Q: What does r2SCAN+rVV10 give for Ir3Te4 [R-3m, no. 166]?
A: The magnetization M is 0.00 μ_B/atom.

Q: What does r2SCAN give for AlFe3ScTi [P6_3mc, no. 186]?
A: The formation energy per atom is -0.26 eV atom⁻¹.

Task: estimate the r2SCAN result for AsRhV [P4/nmm, no. 129].
Answer: formation energy per atom -0.50 eV atom⁻¹

Q: What does HSE06 give for ordered K1.25Na0.75PtAs2 [Amm2, no. 38]?
A: The theoretical VBM–CBM gap is 0.00 eV.

Q: What does PBE give for Ca3GdMg4 [Im-3m, no. 229]?
A: The bulk modulus K is 29 GPa.

Q: What does PBEsol+DMFT at 600 K with a fixed double counting, paramagnetic give for Mn4P2Zr [P4_2/mnm, no. 136]?
A: The DMFT spectral gap in the paramagnetic state is 0.0 eV, the ratio of the DMFT effective mass to the band mass is 2.2, the DMFT electronic specific heat coefficient per formula unit is 41.2 mJ/(mol K²), the largest unscreened (instantaneous) local moment along one axis within DMFT is 2.26 Bohr magnetons and the largest persistent on-site moment along one axis in the paramagnetic DMFT solution is 1.0 Bohr magnetons.

Q: What does r2SCAN give for C2V3 [Fddd, no. 70]?
A: The magnetization M is 0.00 μ_B/atom.

Task: estimate the PBE result for TaW2 [I4/mmm, no. 139].
Answer: volume per atom 16.7 Å³ per atom

Task: estimate the PBE result for F3Fe2O4P [P2_1, no. 4].
Answer: density ρ 2.29 g/cm3, signed distance to the hull of all other phases (positive above) 57 meV/atom and E_coh 4.85 eV atom⁻¹

Task: estimate the r2SCANh result for Li3CuO2 [Ibam].
Answer: formation energy per atom -1.64 eV atom⁻¹

Task: estimate the r2SCAN+rVV10 result for defect chalcopyrite Al2HgS4.
Answer: magnetization M 0.00 μ_B/atom

Task: estimate the r2SCAN result for Li16Nb2ON8 [R-3].
Answer: density ρ 2.74 g/cm3 and E_coh 3.96 eV atom⁻¹

Q: What does r2SCAN+rVV10 give for CsGeS4Y [P2_12_12_1, no. 19]?
A: The formation energy per atom is -1.51 eV atom⁻¹.

Task: estimate the r2SCAN result for B2BaO6V [R-3, no. 148].
Answer: volume per atom 11.8 Å³ per atom

Task: estimate the r2SCAN+U result for Rb2CrBr4 [I4/mmm].
Answer: largest atomic magnetic moment 3.55 Bohr magnetons, J_s 0.00 T and E(lowest non-FM order) − E(FM) -1 meV per magnetic atom

Q: What does HSE06 give for Ca3Mn4O11Sc2 [Cm, no. 8]?
A: The E_g^HSE06 is 1.08 eV.